HfO₂ [P4₂/nmc], interstitial Cr atom (Crᵢ); DFT-r2SCAN (remark: this charge state isn't settled); shortest Cr–O separation, defect charge -2 2.02 Å